Relaxed structures from a DFT study of Ti(OiPr)4 adsorbed on fluorinated rutile SnO2(110), with 4.7 terminal F and 4.7 bridging F per nm²

They can include metastable forms and reference structures, such as a clean host or a free molecule. Learned potentials proposed many of the starting structures, and made any amorphous part.

A slab (C12F32H28O116Sn64Ti), relaxed in r2SCAN+rVV10 with the first 104 atoms held:
253
Lattice="14.4465 0 0 -6.2327 11.8843 0 0 0 38" pbc="T T F"
F 0.001 -0.001 5
F 2.834 1.485 5
F 5.666 2.97 5
F 8.499 4.456 5
F -3.115 5.941 5
F -0.283 7.427 5
F 2.55 8.912 5
F 5.382 10.398 5
F 7.221 0.004 5.769
F 10.053 1.489 5.769
F -1.56 2.974 5.769
F 1.272 4.46 5.769
F 4.104 5.946 5.769
F 6.937 7.431 5.769
F -4.677 8.917 5.769
F -1.844 10.402 5.769
Sn -0.003 0.004 6.896
Sn 2.83 1.49 6.896
Sn 5.662 2.975 6.896
Sn 8.495 4.461 6.896
Sn -3.119 5.946 6.896
Sn -0.287 7.432 6.896
Sn 2.546 8.918 6.896
Sn 5.378 10.403 6.896
O 12.404 0.45 7.004
O 4.869 1.046 7.01
O 0.79 1.935 7.004
O 7.701 2.531 7.01
O 3.623 3.421 7.004
O 10.534 4.017 7.01
O 6.455 4.906 7.004
O -1.08 5.502 7.01
O 9.288 6.392 7.004
O 1.752 6.988 7.01
O -2.326 7.877 7.004
O 4.585 8.473 7.01
O 0.506 9.363 7.004
O 7.417 9.959 7.01
O 3.339 10.848 7.004
O -4.197 11.444 7.01
Sn 8.637 0.747 7.099
Sn 11.469 2.233 7.099
Sn -0.145 3.718 7.099
Sn 2.688 5.204 7.099
Sn 5.52 6.689 7.099
Sn 8.353 8.175 7.099
Sn -3.261 9.661 7.099
Sn -0.429 11.146 7.099
O 7.22 0.006 8.351
O 10.052 1.491 8.351
O -1.562 2.977 8.351
O 1.271 4.463 8.351
O 4.103 5.948 8.351
O 6.936 7.434 8.351
O -4.678 8.919 8.351
O -1.845 10.405 8.351
O -0.003 0.005 8.982
O 2.829 1.491 8.982
O 5.662 2.977 8.982
O 8.494 4.462 8.982
O -3.12 5.948 8.982
O -0.287 7.433 8.982
O 2.546 8.919 8.982
O 5.378 10.404 8.982
Sn 1.414 0.747 10.277
Sn 4.246 2.232 10.277
Sn 7.079 3.718 10.277
Sn 9.912 5.204 10.277
Sn -1.702 6.689 10.277
Sn 1.13 8.175 10.277
Sn 3.963 9.66 10.277
Sn 6.795 11.146 10.277
Sn 7.221 0.004 10.414
O 5.2 0.414 10.362
O 12.073 1.081 10.362
Sn 10.053 1.49 10.414
O 8.033 1.899 10.362
O 0.459 2.567 10.362
Sn -1.561 2.976 10.414
O 10.865 3.385 10.362
O 3.292 4.052 10.362
Sn 1.272 4.461 10.414
O -0.749 4.87 10.362
O 6.125 5.538 10.362
Sn 4.104 5.947 10.414
O 2.084 6.356 10.362
O 8.957 7.024 10.362
Sn 6.937 7.432 10.414
O 4.916 7.842 10.362
O -2.657 8.509 10.362
Sn -4.677 8.918 10.414
O 7.749 9.327 10.362
O 0.176 9.995 10.362
Sn -1.845 10.403 10.414
O -3.865 10.813 10.362
O 3.008 11.48 10.362
O -0.003 0.005 11.594
O 2.83 1.49 11.594
O 5.662 2.976 11.594
O 8.495 4.461 11.594
O -3.119 5.947 11.594
O -0.286 7.433 11.594
O 2.546 8.918 11.594
O 5.378 10.404 11.594
O 7.222 0.002 12.455
O 10.056 1.49 12.456
O -1.559 2.975 12.458
O 1.273 4.46 12.458
O 4.104 5.949 12.458
O 6.938 7.43 12.458
O -4.678 8.917 12.458
O -1.845 10.4 12.457
Sn -0.002 0.003 13.627
Sn 2.832 1.492 13.63
Sn 5.663 2.975 13.634
Sn 8.493 4.461 13.63
Sn -3.118 5.945 13.627
Sn -0.287 7.433 13.629
Sn 2.547 8.917 13.629
Sn 5.378 10.405 13.631
O 12.425 0.415 13.697
O 4.851 1.08 13.688
O 0.81 1.898 13.701
O 7.683 2.566 13.687
O 3.644 3.386 13.697
O 10.514 4.051 13.694
O 6.473 4.87 13.697
O -1.097 5.539 13.691
O 9.308 6.356 13.701
O 1.733 7.024 13.696
O -2.308 7.841 13.695
O 4.567 8.51 13.693
O 0.527 9.328 13.697
O 7.397 9.994 13.692
O 3.357 10.813 13.695
O -4.213 11.481 13.694
Sn 8.638 0.749 13.763
Sn 11.471 2.234 13.772
Sn -0.144 3.719 13.773
Sn 2.689 5.205 13.774
Sn 5.52 6.69 13.773
Sn 8.352 8.176 13.774
Sn -3.262 9.66 13.772
Sn -0.43 11.146 13.765
O 7.218 0.013 15.065
O 10.051 1.486 15.072
O -1.567 2.986 15.074
O 1.27 4.464 15.074
O 4.102 5.952 15.075
O 6.935 7.436 15.075
O -4.682 8.93 15.075
O -1.842 10.404 15.073
O 2.842 1.486 15.7
O 5.671 2.958 15.707
O 8.491 4.451 15.699
O -3.109 5.937 15.696
O -0.289 7.435 15.7
O 2.551 8.916 15.7
O 5.374 10.406 15.703
O 8.215 11.874 15.696
Sn 1.413 0.749 16.931
Sn 9.911 5.207 16.93
Sn 1.132 8.172 16.94
Sn 6.796 11.145 16.949
O 12.098 1.046 17.04
Sn 4.249 2.232 16.967
O 0.472 2.531 17.044
Sn 7.077 3.717 16.963
Sn -1.702 6.688 16.951
O 8.98 6.993 17.046
O -2.642 8.467 17.038
Sn 3.963 9.658 16.952
Sn 7.215 0.015 17.135
O 5.178 0.44 17.074
Sn 10.059 1.483 17.148
O 8.023 1.933 17.071
O 10.839 3.416 17.075
O 3.313 4.018 17.053
O -0.765 4.907 17.069
O 6.142 5.503 17.054
O 2.064 6.388 17.062
O 4.9 7.878 17.069
O 7.73 9.362 17.07
O 0.212 9.969 17.06
O -3.872 10.853 17.084
O 3.012 11.438 17.075
Sn -1.562 2.978 17.156
Sn 1.275 4.456 17.155
Sn 4.105 5.946 17.158
Sn 6.939 7.429 17.157
Sn -4.676 8.92 17.157
Sn -1.837 10.391 17.151
F 0.001 0.01 18.281
F 2.797 1.52 18.272
F 5.652 2.997 18.284
F 8.493 4.496 18.27
F 11.322 5.946 18.281
F -0.286 7.443 18.285
F 2.541 8.909 18.287
F 5.376 10.411 18.29
F 7.193 0.055 19.065
F 10.118 1.403 19.054
F 12.876 2.968 19.06
F 1.283 4.435 19.06
F 4.1 5.955 19.063
F 6.953 7.408 19.062
F -4.661 8.92 19.062
F -1.773 10.269 19.053
H 3.105 0.145 20.149
H 9.378 3.459 20.16
H 3.273 11.119 20.177
O 4.924 0.998 20.404
O 7.644 2.462 20.425
H 1.123 9.903 20.433
H 7.554 5.091 20.641
H 2.81 2.55 20.745
H 3.556 9.427 20.682
C 3.684 0.578 20.97
C 8.674 3.261 20.979
C 3.144 10.393 20.981
Ti 6.575 1.163 21.183
C 1.665 10.246 21.327
C 8.084 4.587 21.449
C 2.951 1.794 21.518
H -1.792 10.54 21.567
H 9.809 1.58 21.694
O 1.154 11.508 21.684
H 8.879 5.245 21.805
H 1.969 1.501 21.896
H 3.695 10.748 21.855
C -2.346 11.371 22.006
C 9.429 2.53 22.072
H 1.794 8.277 22.192
H 3.526 2.239 22.333
H 7.381 4.403 22.264
H -3.313 10.996 22.346
H 10.275 3.132 22.409
C 1.437 9.271 22.468
H 0.374 9.205 22.706
O 6.161 1.883 22.777
H 8.778 2.337 22.929
H -1.799 11.747 22.874
H 1.975 9.6 23.359
C 5.977 1.812 24.173
H 4.904 1.63 24.341
H 5.759 3.956 24.319
H 0.265 11.603 24.298
H 7.841 0.82 24.606
H 7.396 3.365 24.656
C 6.772 0.664 24.766
C 6.333 3.157 24.79
H 6.587 0.594 25.84
H 6.112 3.149 25.858

A slab (C12F32H28O116Sn64Ti), relaxed in r2SCAN+rVV10 with the first 104 atoms held:
253
Lattice="14.4465 0 0 -6.2327 11.8843 0 0 0 38" pbc="T T F"
F 0.001 -0.001 5
F 2.834 1.485 5
F 5.666 2.97 5
F 8.499 4.456 5
F -3.115 5.941 5
F -0.283 7.427 5
F 2.55 8.912 5
F 5.382 10.398 5
F 7.221 0.004 5.769
F 10.053 1.489 5.769
F -1.56 2.974 5.769
F 1.272 4.46 5.769
F 4.104 5.946 5.769
F 6.937 7.431 5.769
F -4.677 8.917 5.769
F -1.844 10.402 5.769
Sn -0.003 0.004 6.896
Sn 2.83 1.49 6.896
Sn 5.662 2.975 6.896
Sn 8.495 4.461 6.896
Sn -3.119 5.946 6.896
Sn -0.287 7.432 6.896
Sn 2.546 8.918 6.896
Sn 5.378 10.403 6.896
O 12.404 0.45 7.004
O 4.869 1.046 7.01
O 0.79 1.935 7.004
O 7.701 2.531 7.01
O 3.623 3.421 7.004
O 10.534 4.017 7.01
O 6.455 4.906 7.004
O -1.08 5.502 7.01
O 9.288 6.392 7.004
O 1.752 6.988 7.01
O -2.326 7.877 7.004
O 4.585 8.473 7.01
O 0.506 9.363 7.004
O 7.417 9.959 7.01
O 3.339 10.848 7.004
O -4.197 11.444 7.01
Sn 8.637 0.747 7.099
Sn 11.469 2.233 7.099
Sn -0.145 3.718 7.099
Sn 2.688 5.204 7.099
Sn 5.52 6.689 7.099
Sn 8.353 8.175 7.099
Sn -3.261 9.661 7.099
Sn -0.429 11.146 7.099
O 7.22 0.006 8.351
O 10.052 1.491 8.351
O -1.562 2.977 8.351
O 1.271 4.463 8.351
O 4.103 5.948 8.351
O 6.936 7.434 8.351
O -4.678 8.919 8.351
O -1.845 10.405 8.351
O -0.003 0.005 8.982
O 2.829 1.491 8.982
O 5.662 2.977 8.982
O 8.494 4.462 8.982
O -3.12 5.948 8.982
O -0.287 7.433 8.982
O 2.546 8.919 8.982
O 5.378 10.404 8.982
Sn 1.414 0.747 10.277
Sn 4.246 2.232 10.277
Sn 7.079 3.718 10.277
Sn 9.912 5.204 10.277
Sn -1.702 6.689 10.277
Sn 1.13 8.175 10.277
Sn 3.963 9.66 10.277
Sn 6.795 11.146 10.277
Sn 7.221 0.004 10.414
O 5.2 0.414 10.362
O 12.073 1.081 10.362
Sn 10.053 1.49 10.414
O 8.033 1.899 10.362
O 0.459 2.567 10.362
Sn -1.561 2.976 10.414
O 10.865 3.385 10.362
O 3.292 4.052 10.362
Sn 1.272 4.461 10.414
O -0.749 4.87 10.362
O 6.125 5.538 10.362
Sn 4.104 5.947 10.414
O 2.084 6.356 10.362
O 8.957 7.024 10.362
Sn 6.937 7.432 10.414
O 4.916 7.842 10.362
O -2.657 8.509 10.362
Sn -4.677 8.918 10.414
O 7.749 9.327 10.362
O 0.176 9.995 10.362
Sn -1.845 10.403 10.414
O -3.865 10.813 10.362
O 3.008 11.48 10.362
O -0.003 0.005 11.594
O 2.83 1.49 11.594
O 5.662 2.976 11.594
O 8.495 4.461 11.594
O -3.119 5.947 11.594
O -0.286 7.433 11.594
O 2.546 8.918 11.594
O 5.378 10.404 11.594
O 7.221 0.007 12.458
O 10.053 1.493 12.459
O -1.562 2.978 12.459
O 1.271 4.463 12.459
O 4.102 5.949 12.459
O 6.934 7.434 12.458
O 9.767 8.92 12.456
O -1.845 10.407 12.456
Sn -0.004 0.007 13.629
Sn 2.829 1.493 13.629
Sn 5.662 2.977 13.629
Sn 8.494 4.463 13.628
Sn -3.119 5.949 13.629
Sn -0.288 7.434 13.63
Sn 2.546 8.919 13.628
Sn 5.378 10.406 13.629
O 12.423 0.415 13.695
O 4.849 1.083 13.697
O 0.809 1.9 13.696
O 7.682 2.569 13.698
O 3.642 3.386 13.695
O 10.514 4.055 13.7
O 6.474 4.872 13.694
O -1.099 5.54 13.696
O 9.306 6.358 13.694
O 1.732 7.025 13.699
O -2.308 7.844 13.689
O 4.566 8.511 13.698
O 0.525 9.329 13.694
O 7.398 9.996 13.697
O 3.358 10.814 13.694
O -4.216 11.482 13.697
Sn 8.638 0.75 13.773
Sn 11.469 2.235 13.774
Sn -0.146 3.72 13.774
Sn 2.687 5.205 13.774
Sn 5.519 6.69 13.773
Sn 8.351 8.176 13.769
Sn -3.262 9.662 13.765
Sn -0.427 11.149 13.769
O 7.22 0.005 15.075
O 10.053 1.491 15.077
O -1.56 2.975 15.077
O 1.272 4.461 15.077
O 4.104 5.947 15.077
O 6.938 7.43 15.075
O -4.676 8.918 15.07
O -1.845 10.401 15.069
O -0.005 0.008 15.702
O 2.828 1.496 15.701
O 5.66 2.981 15.701
O 8.49 4.468 15.7
O -3.121 5.958 15.699
O -0.296 7.441 15.7
O 2.544 8.924 15.699
O 5.377 10.411 15.7
Sn 1.411 0.753 16.945
Sn 4.244 2.238 16.948
Sn 7.076 3.722 16.947
Sn 9.911 5.206 16.941
Sn 1.128 8.177 16.942
Sn 3.962 9.666 16.944
Sn 6.792 11.151 16.949
Sn -1.705 6.692 16.955
O 5.18 0.453 17.059
O 12.091 1.05 17.069
O 8.01 1.938 17.064
O 0.476 2.535 17.071
O 10.844 3.423 17.055
O 3.309 4.021 17.068
O -0.768 4.909 17.056
O 6.142 5.507 17.069
O 2.064 6.396 17.057
O 8.978 6.994 17.072
O 4.899 7.882 17.061
O -2.644 8.478 17.079
Sn -4.682 8.926 17.142
O 7.726 9.366 17.052
O 0.192 9.961 17.064
Sn -1.845 10.407 17.141
O -3.882 10.854 17.055
O 3.024 11.449 17.067
Sn 7.219 0.009 17.154
Sn 10.052 1.495 17.159
Sn -1.564 2.982 17.159
Sn 1.269 4.466 17.159
Sn 4.102 5.952 17.159
Sn 6.934 7.436 17.154
F 0.001 0.002 18.289
F 2.829 1.49 18.287
F 5.661 2.977 18.289
F 8.492 4.466 18.284
F 11.329 5.933 18.278
F -0.282 7.427 18.278
F 2.547 8.926 18.281
F 5.378 10.405 18.287
F 10.041 1.506 19.063
F 12.873 2.989 19.064
F 1.27 4.477 19.064
F 4.097 5.969 19.064
F 6.957 7.439 19.063
F 9.732 8.984 19.052
F -1.845 10.423 19.052
F 0.971 11.874 19.063
H 9.336 6.638 19.851
H 0.394 9.437 19.861
H -4.006 11.138 19.981
H 10.592 4.561 20.536
H 1.316 7.159 20.456
H 4.14 0.44 20.935
C 9.693 6.508 20.883
O -3.482 7.118 20.946
H 2.424 8.467 20.911
C 0.347 9.055 20.894
H 2.712 1.488 21.032
H 8.889 4.511 21.03
O -0.906 8.425 21.03
C 1.447 8.025 21.107
C -3.966 11.264 21.069
H 0.403 0.45 21.212
C 9.841 5.022 21.179
H 8.453 10.575 21.321
C 3.162 0.564 21.401
H 8.624 8.259 21.524
O -3.393 10.088 21.602
H -0.35 10.952 21.635
C -5.376 11.425 21.611
H 7.716 6.755 21.703
Ti -2.582 8.503 21.695
H 1.405 10.76 21.68
C 8.705 7.206 21.796
C 0.456 10.243 21.829
H 1.432 7.676 22.143
H 10.149 4.879 22.217
H 3.289 0.647 22.483
H -5.359 11.494 22.7
H -2.005 5.517 22.817
H -0.483 6.409 22.848
H 9.037 7.133 22.836
H 0.392 9.907 22.868
C -1.276 5.998 23.474
O -2.463 8.117 23.478
H -0.846 5.24 24.129
C -1.946 7.088 24.29
H 10.626 6.062 24.545
H -1.197 7.563 24.945
C -3.07 6.552 25.169
H -3.547 7.364 25.717
H -2.678 5.824 25.881

A slab (C12F32H28O116Sn64Ti), relaxed in r2SCAN+rVV10 with the first 104 atoms held:
253
Lattice="14.4465 0 0 -6.2327 11.8843 0 0 0 38" pbc="T T F"
F 0.001 -0.001 5
F 2.834 1.485 5
F 5.666 2.97 5
F 8.499 4.456 5
F -3.115 5.941 5
F -0.283 7.427 5
F 2.55 8.912 5
F 5.382 10.398 5
F 7.221 0.004 5.769
F 10.053 1.489 5.769
F -1.56 2.974 5.769
F 1.272 4.46 5.769
F 4.104 5.946 5.769
F 6.937 7.431 5.769
F -4.677 8.917 5.769
F -1.844 10.402 5.769
Sn -0.003 0.004 6.896
Sn 2.83 1.49 6.896
Sn 5.662 2.975 6.896
Sn 8.495 4.461 6.896
Sn -3.119 5.946 6.896
Sn -0.287 7.432 6.896
Sn 2.546 8.918 6.896
Sn 5.378 10.403 6.896
O 12.404 0.45 7.004
O 4.869 1.046 7.01
O 0.79 1.935 7.004
O 7.701 2.531 7.01
O 3.623 3.421 7.004
O 10.534 4.017 7.01
O 6.455 4.906 7.004
O -1.08 5.502 7.01
O 9.288 6.392 7.004
O 1.752 6.988 7.01
O -2.326 7.877 7.004
O 4.585 8.473 7.01
O 0.506 9.363 7.004
O 7.417 9.959 7.01
O 3.339 10.848 7.004
O -4.197 11.444 7.01
Sn 8.637 0.747 7.099
Sn 11.469 2.233 7.099
Sn -0.145 3.718 7.099
Sn 2.688 5.204 7.099
Sn 5.52 6.689 7.099
Sn 8.353 8.175 7.099
Sn -3.261 9.661 7.099
Sn -0.429 11.146 7.099
O 7.22 0.006 8.351
O 10.052 1.491 8.351
O -1.562 2.977 8.351
O 1.271 4.463 8.351
O 4.103 5.948 8.351
O 6.936 7.434 8.351
O -4.678 8.919 8.351
O -1.845 10.405 8.351
O -0.003 0.005 8.982
O 2.829 1.491 8.982
O 5.662 2.977 8.982
O 8.494 4.462 8.982
O -3.12 5.948 8.982
O -0.287 7.433 8.982
O 2.546 8.919 8.982
O 5.378 10.404 8.982
Sn 1.414 0.747 10.277
Sn 4.246 2.232 10.277
Sn 7.079 3.718 10.277
Sn 9.912 5.204 10.277
Sn -1.702 6.689 10.277
Sn 1.13 8.175 10.277
Sn 3.963 9.66 10.277
Sn 6.795 11.146 10.277
Sn 7.221 0.004 10.414
O 5.2 0.414 10.362
O 12.073 1.081 10.362
Sn 10.053 1.49 10.414
O 8.033 1.899 10.362
O 0.459 2.567 10.362
Sn -1.561 2.976 10.414
O 10.865 3.385 10.362
O 3.292 4.052 10.362
Sn 1.272 4.461 10.414
O -0.749 4.87 10.362
O 6.125 5.538 10.362
Sn 4.104 5.947 10.414
O 2.084 6.356 10.362
O 8.957 7.024 10.362
Sn 6.937 7.432 10.414
O 4.916 7.842 10.362
O -2.657 8.509 10.362
Sn -4.677 8.918 10.414
O 7.749 9.327 10.362
O 0.176 9.995 10.362
Sn -1.845 10.403 10.414
O -3.865 10.813 10.362
O 3.008 11.48 10.362
O -0.003 0.005 11.594
O 2.83 1.49 11.594
O 5.662 2.976 11.594
O 8.495 4.461 11.594
O -3.119 5.947 11.594
O -0.286 7.433 11.594
O 2.546 8.918 11.594
O 5.378 10.404 11.594
O 7.222 0.006 12.458
O 10.052 1.492 12.458
O -1.562 2.979 12.458
O 1.27 4.461 12.458
O 4.103 5.949 12.457
O 6.935 7.433 12.457
O -4.676 8.919 12.457
O -1.846 10.406 12.457
Sn 14.442 0.006 13.631
Sn 2.83 1.492 13.627
Sn 5.662 2.978 13.629
Sn 8.494 4.464 13.63
Sn -3.12 5.949 13.63
Sn -0.287 7.434 13.631
Sn 2.544 8.919 13.627
Sn 5.379 10.407 13.631
O 12.423 0.417 13.69
O 4.85 1.083 13.693
O 0.809 1.9 13.697
O 7.683 2.57 13.697
O 3.642 3.386 13.693
O 10.514 4.055 13.697
O 6.474 4.872 13.694
O -1.1 5.54 13.698
O 9.307 6.358 13.694
O 1.732 7.025 13.694
O -2.308 7.843 13.695
O 4.565 8.511 13.697
O 0.524 9.329 13.691
O 7.399 9.995 13.69
O 3.358 10.814 13.698
O -4.216 11.481 13.697
Sn 8.636 0.75 13.774
Sn 11.469 2.235 13.772
Sn -0.146 3.72 13.774
Sn 2.686 5.205 13.772
Sn 5.518 6.691 13.772
Sn 8.353 8.178 13.768
Sn -3.261 9.663 13.771
Sn -0.428 11.149 13.771
O 7.218 0.01 15.076
O 10.053 1.494 15.075
O 12.882 2.978 15.076
O 1.269 4.466 15.075
O 4.103 5.946 15.072
O 6.941 7.433 15.071
O -4.678 8.919 15.074
O -1.845 10.405 15.073
O 14.439 0.001 15.702
O 2.834 1.493 15.694
O 5.665 2.976 15.699
O 8.494 4.47 15.702
O -3.124 5.955 15.703
O -0.29 7.437 15.703
O 2.535 8.922 15.695
O 5.385 10.411 15.699
Sn 1.414 0.755 16.935
Sn 4.247 2.24 16.944
Sn 7.078 3.723 16.948
Sn 9.909 5.21 16.948
Sn -1.705 6.692 16.949
Sn 3.957 9.663 16.929
O 4.889 7.877 17.032
Sn 1.127 8.178 16.952
Sn 6.796 11.146 16.968
O 5.178 0.452 17.071
O 12.09 1.045 17.07
O 8.014 1.941 17.064
O 0.475 2.537 17.052
O 10.846 3.425 17.065
O 3.31 4.023 17.054
O -0.772 4.908 17.067
O 6.144 5.506 17.057
O 2.062 6.395 17.062
O 8.972 6.997 17.089
Sn 6.926 7.441 17.145
O -2.646 8.475 17.066
O 7.733 9.365 17.061
O 0.194 9.963 17.058
O -3.878 10.855 17.064
O 3.025 11.45 17.059
Sn 7.22 0.009 17.158
Sn 10.052 1.494 17.155
Sn -1.561 2.977 17.159
Sn 1.27 4.465 17.156
Sn 4.102 5.951 17.154
Sn -4.68 8.929 17.152
Sn -1.842 10.404 17.15
F 0.014 0.024 18.28
F 2.826 1.512 18.274
F 5.662 2.982 18.286
F 8.495 4.466 18.29
F -3.123 5.952 18.293
F -0.293 7.438 18.29
F 2.548 8.924 18.281
F 5.363 10.38 18.271
F 6.867 7.453 19.049
F 7.219 0.009 19.063
F 10.058 1.502 19.064
F 12.881 2.955 19.066
F 1.27 4.453 19.059
F 4.112 5.953 19.058
F -4.675 8.969 19.067
F -1.825 10.366 19.059
H 12.443 0.233 19.827
H 9.023 6.686 19.874
H 1.78 0.111 20.288
H 3.531 0.322 20.541
H 4.532 10.455 20.686
O 7.148 10.519 20.679
C 6.323 11.664 20.822
H -3.408 9.874 20.902
C 2.581 0.109 21.031
H 7.158 5.551 21.01
C 9.022 6.628 20.97
H 8.599 4.516 21.062
H 10.93 5.63 21.092
H -3.416 7.401 21.109
H 10.496 0.227 21.258
C 4.935 11.253 21.31
H -0.266 1.085 21.38
C 8.167 5.455 21.413
O 8.443 7.824 21.437
C 10.458 6.542 21.463
C 13.193 0.803 21.747
C -3.582 10.617 21.688
H 2.371 0.878 21.777
H 12.572 1.7 21.783
Ti 8.072 9.492 21.907
O -4.826 10.36 22.305
H -1.514 10.721 22.254
H 5.001 10.9 22.34
H 5.823 7.342 22.425
H 8.11 5.422 22.503
H 10.481 6.528 22.555
C -2.48 10.543 22.729
H 13.291 0.4 22.758
H 4.609 8.551 22.878
H -2.466 9.556 23.194
C 5.327 7.827 23.268
O 7.103 9.458 23.422
H -2.638 11.292 23.507
H 4.78 7.067 23.828
C 6.337 8.521 24.167
H 7.039 7.773 24.563
H 4.99 10.007 24.947
C 5.685 9.254 25.325
H 6.437 9.753 25.937
H 5.129 8.556 25.953
